Simulation summary

1. magnesium cadmium copper oxide (MgCdCuO₃) [Cmcm, #63]: rSCAN (remark: doubtful) density of states within about 0.4 eV of the Fermi level 0.289 states/eV per atom
2. zirconium tantalum tungsten carbide (ZrTa₂W₃C₆) [Cm, #8], uniaxial strain ε = -1.6% along [010]: PBE density of states within about 0.4 eV of the Fermi level 0.370 states/eV per atom, energy relative to the unstrained cell 3.784 meV/atom, uniaxial stress, positive in tension -6.812 GPa
3. tin cadmium oxide (Sn₅CdO₆) [Pmm2, #25], -1% (001) biaxial strain: PBE+D3(BJ) density of states within about 0.4 eV of the Fermi level 0.130 states/eV per atom, energy relative to the unstrained cell 1.872 meV/atom, mean in-plane stress, positive in tension -1.630 GPa
4. tungsten molybdenum nitride (W₃Mo₅N₈) [P6̄m2, #187], P = 4 GPa: PBEsol density of states within about 0.4 eV of the Fermi level 0.378 states/eV per atom
5. Pu2C3-type La₂C₃, uniaxial strain ε = -1.5% along [111]: PBE (remark: doubtful: the cells may differ in a second way, such as a distortion that only some of them made, so their differences needn't come from the stated change) density of states within about 0.4 eV of the Fermi level 0.597 states/eV per atom, energy relative to the unstrained cell -1.146 meV/atom, uniaxial stress, positive in tension -0.685 GPa
6. hafnium molybdenum nitride (HfMo₂N₃) [C2/m, #12], uniaxial strain ε = +1.6% along [010]: r²SCAN+rVV10 density of states within about 0.4 eV of the Fermi level 0.342 states/eV per atom
7. niobium carbide (Nb₂C) [Fd3̄m, #227]: PBEsol density of states within about 0.4 eV of the Fermi level 0.723 states/eV per atom
8. W2GeSi3 [Cmmm], at 7.5 GPa: r2SCAN density of states within about 0.4 eV of the Fermi level 0.112 states/eV per atom
9. Zr₃MoSe₄Te₄ [P3m1, #156]: revPBE density of states within about 0.4 eV of the Fermi level 0.467 states/eV per atom
10. niobium tungsten oxide (NbW₃O₈) [C222, #21]: PBE density of states within about 0.4 eV of the Fermi level 0.264 states/eV per atom
11. Si₂C [P3m1, #156]: LDA density of states within about 0.4 eV of the Fermi level 0.151 states/eV per atom
12. niobium tungsten molybdenum sulfide (NbWMo₂S₈) [Cm, #8], uniaxial strain ε = -1.2% along [010]: PBE+D3(BJ) (remark: doubtful: the average over energy may be far from the value at the Fermi level itself, and can even change the other way) density of states within about 0.4 eV of the Fermi level 0.242 states/eV per atom
13. Pd4Se3S5 [R3], +2% biaxial strain in the (10-10) plane: r2SCAN (remark: doubtful: the average over energy may be far from the value at the Fermi level itself, and can even change the other way) density of states within about 0.4 eV of the Fermi level 0.546 states/eV per atom
14. IrMn [P4/mmm]: TPSS (remark: doubtful: the run may have ended in a false, metastable or unconverged electronic or spin state) density of states within about 0.4 eV of the Fermi level 0.980 states/eV per atom, largest spin moment on one atom 2.573 μB
15. ZrTi3Mo4Si8 [C2], -2.25% uniaxial strain along [100]: PBE density of states within about 0.4 eV of the Fermi level 0.607 states/eV per atom
16. zirconium cobalt germanide (ZrCo₆Ge₆) [P6/mmm, #191], -0.8% (112̄0) biaxial strain: WC density of states within about 0.4 eV of the Fermi level 0.749 states/eV per atom, energy relative to the unstrained cell 2.314 meV/atom, mean in-plane stress, positive in tension -3.651 GPa
17. rhodium oxide (Rh₃O₄) [Fd3̄m, #227]: PBE density of states within about 0.4 eV of the Fermi level 0.865 states/eV per atom
18. intermetallic Fe₃Co₈Pd [P2/m, #10], (010)-plane biaxial strain: +2%, cell clamped out of plane: PBEsol density of states within about 0.4 eV of the Fermi level 1.099 states/eV per atom, spin polarisation near the Fermi level -55.42 %, largest spin moment on one atom 2.673 μB, mean in-plane stress, positive in tension 8.583 GPa
19. platinum bismuth antimonide (PtBiSb) [R3, #146], -1% (0001) biaxial strain: PBE density of states within about 0.4 eV of the Fermi level 0.320 states/eV per atom, energy relative to the unstrained cell 1.848 meV/atom, mean in-plane stress, positive in tension -1.307 GPa
20. manganese mercury telluride (Mn₂HgTe₃) [I4̄m2, #119], without spin polarization: PBEsol density of states within about 0.4 eV of the Fermi level 1.300 states/eV per atom, energy relative to the ferromagnetic start 1058 meV per Mn atom
21. MnS2 [Fd-3m]: rev-vdW-DF2 density of states within about 0.4 eV of the Fermi level 0.399 states/eV per atom, spin polarisation near the Fermi level -12.05 %, largest spin moment on one atom 2.763 μB, energy relative to the pyrite structure -19.08 meV/atom; vs measured: MnS2 (Pa-3): ordered moment 5 μB (for Mn, 4.2 K)
22. VOF [P2₁/c, #14], uniaxial [001] strain of +1%, laterally clamped: PBEsol density of states within about 0.4 eV of the Fermi level 0.377 states/eV per atom, spin polarisation near the Fermi level 99.64 %, largest spin moment on one atom 1.909 μB, energy relative to the unstrained cell 0.854 meV/atom, uniaxial stress, positive in tension 3.339 GPa
23. hafnium zirconium nitride (Hf₅Zr₂N₇) [C2/m, #12]: PBE density of states within about 0.4 eV of the Fermi level 0.307 states/eV per atom
24. WMo2N3 [Cm]: PBEsol density of states within about 0.4 eV of the Fermi level 0.468 states/eV per atom
25. niobium tin sulfide (NbSn₃S₈) [Cmmm, #65], P = 1.5 GPa: r2SCAN density of states within about 0.4 eV of the Fermi level 0.356 states/eV per atom
26. Zr₃CN₂ [C2/m, #12], C2/m-ordered, unlike-pair fraction 56%: optB88-vdW density of states within about 0.4 eV of the Fermi level 0.282 states/eV per atom, energy relative to the C2/m order with 50% unlike pairs 0.286 meV/atom
27. intermetallic AgPtCu₂Al₈ [C222, #21]: PBE (remark: doubtful) density of states within about 0.4 eV of the Fermi level 0.342 states/eV per atom
28. cadmium tin magnesium oxide (Cd₃Sn₂MgO₆) [P4mm, #99]: PBEsol density of states within about 0.4 eV of the Fermi level 0.078 states/eV per atom
29. C14 Laves phase ThMn₂ [P6₃/mmc, #194]: PBEsol density of states within about 0.4 eV of the Fermi level 1.304 states/eV per atom, spin polarisation near the Fermi level -4.78 %, largest spin moment on one atom 1.705 μB
30. hafnium zirconium molybdenum nitride (HfZrMo₂N₄) [P6̄m2, #187], -2% (0001) biaxial strain: PBE density of states within about 0.4 eV of the Fermi level 0.259 states/eV per atom, energy relative to the unstrained cell 16.75 meV/atom, mean in-plane stress, positive in tension -12.48 GPa
31. δ-MoN [P6₃mc, #186]: r2SCAN density of states within about 0.4 eV of the Fermi level 0.377 states/eV per atom
32. Sn4S4Se3Te [P3m1], +1% uniaxial strain along [11-20]: PBE+D3(BJ) density of states within about 0.4 eV of the Fermi level 0.160 states/eV per atom, energy relative to the unstrained cell 0.594 meV/atom, uniaxial stress, positive in tension 0.819 GPa